Calculated properties

Calculations on F on O's site next to a vacancy of Zr in HfZrO4 [Pc] (an ordered alloy) with HSE06 hybrid DFT (remark: F_O–v_Zr(+1) can rearrange into a lower defect; the host may rearrange around F_O–v_Zr(+1); F_O–v_Zr can rearrange into a lower defect; v_Zr(0) can rearrange into a lower defect; the host may rearrange around v_Zr(0); v_Zr can rearrange into a lower defect) yield a binding energy of the complex (> 0 is attractive) for Fermi level at the host's own trapped hole's level of 0.53 eV.
With HSE06 hybrid DFT, we obtain for the Ni(Hf) defect in t-HfO2 (remark: further charges may be stable) a (-/2-) thermodynamic transition level above the valence band edge of 1.64 eV, a (-/2-) thermodynamic transition level below the conduction band edge of 4.72 eV, a (2-/3-) thermodynamic transition level above the valence band edge of 4.72 eV, a (2-/3-) thermodynamic transition level below the conduction band edge of 1.64 eV, a (3-/4-) thermodynamic transition level above the valence band edge of 5.46 eV and a (3-/4-) thermodynamic transition level below the conduction band edge of 0.91 eV.
With HSE06 hybrid DFT, we obtain for the (001) surface of Cu2MgSiSeS3 [Cm] (ending in half a plane of Cu over SeS, from the bulk band edges) an ionization potential (IP) of 5.57 eV.
Calculations on the V(Se) defect in monoclinic Si2Se3S [Cm, No. 8] (site 2a at 0.12 0 0.35, in the growth that favours it most) with r2SCAN+rVV10 with HSE06 band edges yield a defect formation energy at the valence band maximum (q = 0) of 1.49 eV, a defect formation energy at the valence band maximum (q = -1) of 4.21 eV and a defect formation energy at the valence band maximum (q = -2) of 7.61 eV.